Calculated properties

formula  space group  system  method  remark  result
V2CuGa  P21/m  (010) surface, 9.4 Å film  r2SCAN+rVV10  -  surface energy per unit area 2.38 J m-2
ZrNiGe (zirconium nickel germanide)  P4/nmm  -  PBEsol  -  bulk modulus 159 GPa
La$_2$Pd$_6$P (lanthanum palladium phosphide)  R$\bar{3}$m  -  r2SCAN  -  electronic density of states near the Fermi level (within about 0.2 eV) 0.519 states/eV per atom
CaSn$_4$Se$_6$ (calcium tin selenide)  Cmm2  -  PBEsol  -  E$_{form}$ -0.63 eV atom⁻¹
Y4AsP2Se  P2/m  -  GAM  -  electronic density of states near the Fermi level (within about 0.4 eV) 0.233 states/eV per atom
Cd$_4$BeSSe$_4$  R3m  (11$\bar{2}$0) facet, slab thickness = 8.2 Å  HSE06  -  average nearest-neighbor distance 2.447 Å; film thickness (nucleus to nucleus) 7.002 Å; shortest interatomic distance 2.159 Å
ZnSnSSe  -  2D form  r2SCAN+rVV10  doubtful  E$_{vac}$ − E$_{CBM}$ 3.84 eV
Y$_2$PtPd$_5$ intermetallic  Pbam  neutral krypton at an interstitial site ($\mathrm{Kr_{i}}$), supercell of 32 atoms  PBEsol  -  maximum atomic displacement in the host lattice 1.286 Å
chalcopyrite cadmium germanium arsenide  -  -  SCAN+rVV10  -  theoretical gap between the highest occupied and lowest unoccupied levels 0.033 eV
SrAu4Zn6  P-6m2  -  WC  -  electronic density of states near the Fermi level (within about 0.4 eV) 0.368 states/eV per atom
yttrium disilicide  P6/mmm  substitutional scandium on the yttrium site ($\mathrm{Sc_{Y}}$), on 1 of 8 sublattice sites  SCAN  -  electronic density of states near the Fermi level (within about 0.4 eV) 0.513 states/eV per atom
MgIrP (magnesium iridium phosphide)  Pnma  substitutional zinc on the magnesium site ($\mathrm{Zn_{Mg}}$), on 1 of 8 sublattice sites  r2SCAN+SOC  doubtful: it includes the strain energy of another functional's geometry  substitutional energy 1.38 eV